Calculated properties

PbSnI₄ (C2/m, #12)
functional: rev-vdW-DF2
mean distance between the iodine site and the 3 closest atoms: 3.227 Å

CdMnSeTe (I4̄m2, #119), using the CdZnSeTe cell parameters
functional: DFT-PBE
net magnetization: 1.25 μB/atom

NaTa₃O₈ (Pmmn, #59), +2.4% [010] uniaxial strain
functional: DFT-PBE
remark: doubtful
hole effective mass (harmonic mean over directions): 2.648 m_0

Hf₃Sn₃N₈ (P6̄, #174)
functional: DFT-HSE06
computed smallest direct gap: 2.255 eV